{"compound": "wolframite-type magnesium molybdate", "observed": "MgMoO4 (C2/m): formation enthalpy -1400.8 kJ/mol (298 K)", "method": "LDA", "remark": "doubtful: it includes the strain energy of another functional's geometry", "energy of formation [eV/atom]": -2.64}
{"compound": "Ta₂GaC MAX phase", "space_group": "P6₃/mmc", "system": "vanadium dopant on a Ta site, substituted fraction x = 1/16", "method": "r2SCAN", "substitution energy [eV]": 0.10}